CH3OH adsorbed on Ru(0001) precovered with 1.9 (Cp) per nm², 1.59 nm² cell by RPBE//rev-vdW-DF2 (remark: the same calculation in rev-vdW-DF2 missed its lab check on clean surfaces) => binding energy to the surface (negative if bound) 0.24 eV
CH3Cl adsorbed on Ir(111) by r2SCAN+rVV10//rev-vdW-DF2 (remark: the same calculation in rev-vdW-DF2 missed its lab check) => binding energy to the surface (negative if bound) -0.75 eV, formation energy E_f with respect to gaseous CH4, HCl and H2 0.19 eV
SiCl4 adsorbed on bare α-quartz SiO2(0001) with siloxane-bridge termination, coverage 0.70 per nm², intact by RPBE-D3//r2SCAN+rVV10 (remark: not checked against measurements) => ΔE_ads (negative means binding) -0.36 eV
OH adsorbed on amorphous InGaZnO4 with 6.9 OH per nm², coverage 0.86 per nm², intact by r2SCAN+rVV10 (remark: not checked against measurements; one small patch, and a learned potential made the glass; the surface is metastable, as it has a lower form) => ΔE_ads (negative means binding) -1.59 eV
H2 adsorbate on Rh(111) precovered with acetylacetonate (acac) at an areal density of 2.5 nm⁻², 1.57 nm² cell, acac: acetylacetonate by RPBE//rev-vdW-DF2 (remark: the same calculation in rev-vdW-DF2 missed its lab check on clean surfaces) => binding energy to the surface (negative if bound) -0.02 eV
GaMe3 adsorbed on Si(111), with one CH3 on each top Si atom, coverage 0.87 per nm², intact by HSE06-D3//r2SCAN+rVV10 (remark: not checked against measurements) => ΔE_ads (negative means binding) -0.46 eV
atomic H adsorbed on fluorinated rutile TiO2(110), with 5.2 terminal F and 5.2 bridging F per nm², coverage 0.87 per nm² by rev-vdW-DF2//r2SCAN+rVV10 (remark: not checked against measurements; a self-trapped state could be lower; the gap nearly closes, so it's sensitive to the cell and method; depends on the slab's thickness; the surface is metastable, as it has a lower form) => ΔE_ads (negative means binding) -2.94 eV, Ead referenced to 0.5 H2 -0.51 eV
Si2H6 on (010)-oriented ScSi with a mixed Sc/Si terminating layer (crystal axes chosen so that c < a < b) by rev-vdW-DF2 (remark: this method missed its lab check) => binding energy to the surface (negative if bound) -1.84 eV, formation energy relative to SiH4(g) and H2(g) -1.73 eV
C6H6 adsorbed on Al-terminated Al3Ti(110) by RPBE//rev-vdW-DF2 (remark: the same calculation in rev-vdW-DF2 missed its lab check) => binding energy to the surface (negative if bound) 0.19 eV, formation energy relative to CH4(g) and H2(g) 7.19 eV
Si-terminated TiSi(210) (lattice constants b < c < a) with adsorbed SiH3Cl by optB88-vdW//rev-vdW-DF2 (remark: the same calculation in rev-vdW-DF2 missed its lab check) => binding energy to the surface (negative if bound) -1.34 eV, formation energy E_f with respect to gaseous SiH4, HCl and H2 -2.13 eV
MoOCl4 adsorbed on Si0.5Ge0.5(100)-(2×1), with one H on each dimer atom, coverage 0.82 per nm², intact by HSE06-D3//r2SCAN+rVV10 (remark: not checked against measurements; its spin isn't that in which it was relaxed; the program warned about an electronic state; the gap nearly closes, so it's sensitive to the cell and method; one random arrangement of the alloy) => ΔE_ads (negative means binding) -1.02 eV
vtms adsorbed on Cu(111), vtms: vinyltrimethylsilane, SiC5H12 by optB88-vdW//rev-vdW-DF2 (remark: the same calculation in rev-vdW-DF2 missed its lab check) => binding energy to the surface (negative if bound) -0.66 eV, formation energy E_f with respect to gaseous CH4, SiH4 and H2 2.42 eV
TiCl4 on a-HfO2 with 6.7 F per nm², coverage 0.84 per nm², intact by ωB97M-V//r2SCAN+rVV10 (remark: not checked against measurements; one small patch, and a learned potential made the glass; the surface is metastable, as it has a lower form; a bond of the surface opens) => ΔE_ads (negative means binding) -1.32 eV
iPrOH adsorbed on TiN(111), with a full layer of O in the places of the next N, coverage 1.08 per nm², intact by r2SCAN+rVV10 (remark: not checked against measurements; an idealized termination; a bond of the surface opens) => ΔE_ads (negative means binding) -0.65 eV
Hf(NEtMe)4 adsorbed on Mo(110), with half a layer of O in threefold hollows (2×1), coverage 0.55 per nm², intact by vdW-DF2 (remark: not checked against measurements; at best metastable, as a reacted form is lower in r2SCAN+rVV10) => ΔE_ads (negative means binding) -1.32 eV
SiH2 on a suspended single layer of MoS2, coverage 0.72 per nm², intact by r2SCAN+rVV10 (remark: not checked against measurements) => ΔE_ads (negative means binding) -1.22 eV